Computed values

compound; space group; system; functional; result; experimental value
K2TeSe2; Cmc21; -; r2SCAN+rVV10; "ρ 3.86 g/cm³; signed distance to the hull of all other phases (positive above) -49 meV per atom; cohesive energy (E_coh) 2.93 eV/atom"; -
triclinic NiPS4; P-1, no. 2; -; r2SCAN; calculated electronic band gap 0.22 eV; -
monoclinic RuPSe; P2_1/c, no. 14; -; r2SCAN; "largest principal effective mass of holes 2.04 mₑ; separation ΔE between the top valence band and the next lower band at the hole band edge 0.73 eV; minimum CB to CB+1 separation ΔE_min around the CBM 0.22 eV; minimum splitting between the top two valence bands near the VBM 0.67 eV; max(⟨m_e*⟩, ⟨m_h*⟩) 1.29 mₑ"; -
AgI; Fm-3m; temperature: 300, carriers: holes, doping: 19; r2SCAN; ion-clamped dielectric constant passed to AMSET 6.6; -
trigonal IrNaS2; P-3m1, no. 164; -; PBE; "ρ 6.31 g/cm³; signed distance to the hull of all other phases (positive above) -63 meV per atom; cohesive energy (E_coh) 4.34 eV/atom"; -
trigonal NiLaAsH; P3m1, no. 156; -; r2SCAN; r2SCAN resistivity of a square wire of width 8 nm at room temperature 31.0 uOhm cm; -
cubic zirconia; P-43m, no. 215; -; r2SCAN, of the electrons alone, at long wavelengths; "refractive index 2.275; birefringence δ 0.000"; "ZrO2 (baddeleyite, P21/c): size of the birefringence = 0.07 (greatest minus least index); ZrO2 (phase not stated): refractive index = 2.13"
elpasolite CLLB; -; -; r2SCAN+rVV10; "maximum zone-center phonon frequency without the nonanalytic correction 227 cm⁻¹; dominant Raman peak position (120–400 cm⁻¹ window) 180 cm⁻¹; scattering efficiency S of the strongest band at Raman shifts from 120 to 400 cm⁻¹ 75.8 10⁻⁹ per cm and steradian; Raman efficiency summed over all non-longitudinal modes between 120 and 400 cm⁻¹ 91.2 10⁻⁹ per cm and steradian; Raman area ratio A_peak/A_total (strongest peak within 120–400 cm⁻¹ over full spectrum) 22 %"; -
orthorhombic SnTiBa2O6; Amm2, no. 38; -; r2SCAN; volume per atom 13.6 Å³/atom; -
orthorhombic Rb3Ge2I2Br5; Fmm2, no. 42; -; r2SCAN+rVV10; "ρ 4.03 g/cm³; cohesive energy (E_coh) 2.98 eV/atom"; -
orthorhombic Ga3AsS3; Pmn2_1, no. 31; -; r2SCAN; "ρ 4.02 g/cm³; cohesive energy (E_coh) 3.54 eV/atom"; -
cubic PbPd3; Pm-3m, no. 221; -; r2SCAN, from the Fermi surface; mean plasma frequency 1.79 eV; -
hexagonal Ta3KO5F6; P-62m, no. 189; -; r2SCAN; magnetization M 0.00 μB per atom; -
ZrCrB4; Cmmm; -; PBEsol; "max. atomic moment 0.61 μB; net magnetization 0.00 T; absolute spin polarisation at the Fermi level 0.0 %; lowest energy among non-FM spin configurations, referenced to FM -20 meV per magnetic atom"; -
tetragonal Tc5Si3; I4/mcm, no. 140; -; r2SCAN; E_f -0.43 eV/atom; -
Cr2TiSe4; C2/m; -; r2SCAN; E_f -1.01 eV/atom; -
hexagonal Sn3HgAu2; P6_3/mcm, no. 193; -; r2SCAN+rVV10, for the best-conducting or the mean polarisation; lowest plasmon energy (best-conducting or mean polarization) 11.32 eV; -
NaSrSb; P63/mmc; -; r2SCAN; "ρ 4.11 g/cm³; signed distance to the hull of all other phases (positive above) 65 meV per atom; cohesive energy (E_coh) 2.77 eV/atom"; -
orthorhombic Pb7Li4; Immm, no. 71; -; PBE; magnetization M 0.00 μB per atom; -
hexagonal Y3Ge3Si2; P-62m, no. 189; -; r2SCAN; volume per atom 20.9 Å³/atom; -
monoclinic Pt2O3F2; C2/m, no. 12; -; r2SCAN; volume per atom 12.4 Å³/atom; -
tetragonal KReO6C; I-4, no. 82; -; HSE06; calculated electronic band gap 6.21 eV; -
Li5MgAlSi; R3m; -; r2SCAN; calculated electronic band gap 0.00 eV; -
rhombohedral Cd2MgTeO6; R3, no. 146; -; a calculation of effective masses (r2SCAN on HSE06's structure, without spin-orbit coupling); "mean hole effective mass m_h* 5.43 mₑ; electron effective mass for density of states calculations 0.27 mₑ; m*_e along the lightest axis 0.26 mₑ; largest principal value of the conduction-band effective mass tensor 0.29 mₑ; CB to CB+1 separation ΔE at the CBM k-point 4.10 eV; density of states effective mass of holes m_dh 16.52 mₑ"; -